| Crystal | System | Theory | Remark | Result |
|---|---|---|---|---|
| interstitial H atom close to the interface of HfO2/SiO2 with Si0.5Ge0.5(001) pseudomorphically strained to Si | 1.3 Å into the amorphous SiO2 from interface 1, the upper (001) face of Si0.5Ge0.5 against SiO2, bonded to 1 Si at charge +1, bonded to 1 Si at charge -1, Fermi level at the VBM of Si0.5Ge0.5, against H2 molecules | r2SCAN | one site in one model; its rebonding leaves an atom further out short of a bond; not converged with the cell's size; not checked against measurements | formation energy (charge +1) 0.83 eV |
| CHCCCHCO adsorbed on Rh(100) | - | rev-vdW-DF2 | this method missed its lab check | formation energy (against CH4(g), H2O(g) and H2(g)) 5.29 eV |
| F interstitial in an amorphous Ga-Zn mixed oxide (Ga:Zn = 1:2 by moles of metal) | site where it relaxes to a fluoride ion in the -1 charge state, d(F–Ga) = 1.92 Å, d(F–Zn) = 2.25, 2.31 Å, EF = EC, μ_F = ½E(F2) | DD-PBE0 | a learned potential made the glass; not checked against measurements; one site in one model; includes a lasting rearrangement of the glass | formation energy (charge -1) -3.66 eV |
| cyclo[CH2CH2CH2CH2CH2CH] adsorbed on Ir(100) | - | rev-vdW-DF2 | this method missed its lab check | formation energy (against CH4(g) and H2(g)) 3.39 eV |
| interstitial oxygen near the interfaces of a HfO2/SiO2 bilayer dielectric on Si(110) | 1.1 Å into the amorphous HfO2 from interface 3, the second interface of SiO2 with HfO2, bonded to 3 Hf + 1 O at charge 0, bonded to 2 Hf at charge -2, Fermi level at the VBM of Si, against O2 molecules | r2SCAN | one site in one model; its depth differs with its charge; not checked against measurements | formation energy (charge -2) -0.87 eV |
| atomic H adsorbed on Ru/Si-terminated CsCl-type RuSi(110) precovered with 8.2 CH3 per nm² | 0.97 nm² surface supercell | r²SCAN+rVV10//rev-vdW-DF2 | the same calculation in rev-vdW-DF2 missed its lab check on clean surfaces; the surface itself rearranges | formation energy (against H2(g)) -0.01 eV; change in adsorption energy from the clean surface (positive if weaker) 0.26 eV |
| O vacancy near an interface of the ZrO2/SiO2/Si(001) stack | 3.7 Å into the amorphous ZrO2 from interface 3, the second interface of SiO2 with ZrO2, at a site bonded to 3 Zr, Fermi level at the VBM of Si, against O2 molecules | HSE06 | one site in one model; not checked against measurements | formation energy (charge +1) 5.52 eV; formation energy (charge 0) 6.09 eV |
| SiH3SiH2 on the Si-terminated (110) surface of Mo3Si precovered with 5.9 O/nm² | 1.35 nm² surface supercell | RPBE//rev-vdW-DF2 | the same calculation in rev-vdW-DF2 missed its lab check on clean surfaces; the layer rearranges into a higher form than its reference, and a lower one may exist; an adsorbate has partly split | formation energy (against SiH4(g) and H2(g)) -0.70 eV; change in adsorption energy from the clean surface (positive if weaker) 0.37 eV |
| adsorbed CHNH2 on θ-CuAl2(101) with mixed Al/Cu termination | - | rev-vdW-DF2 | this method missed its lab check | formation energy (against CH4(g), NH3(g) and H2(g)) 1.33 eV |
| interstitial In near a-SiO2 on a-InGaZnO4, model 2 | 2.3 Å into the amorphous InGaZnO4 from interface 1, bonded to 4 O at charge +3, Fermi level at the VBM of amorphous InGaZnO4, against tetragonal In | HSE06 | one site in one model; includes a wider rearrangement of the stack; the defect moves or rebonds away from this site; not converged with the cell's size; an unsure charge correction; a hybrid's energy for a metal is a doubtful reference; not checked against measurements | formation energy (charge +3) -6.98 eV |
| Ru(C5H7O2)2 adsorbed on Al/Ru-terminated RuAl(110) | acac: acetylacetonate | optB88-vdW//rev-vdW-DF2 | the same calculation in rev-vdW-DF2 missed its lab check | formation energy (against Ru(s), CH4(g), H2O(g) and H2(g)) 8.29 eV |
| oxygen vacancy (V_O) in amorphous indium hafnium zinc oxide with In:Hf:Zn = 3:1:2 | averaged across sites, EF at the CBM, relative to half the O2 energy | HSE06 (relaxed in HSE06) | a learned potential made the glass; not checked against measurements; some of its traps are shallow in r2SCAN, and may ionise in a larger cell; at some sites another trap is over 1 eV lower | formation energy (charge 0) 3.72 eV |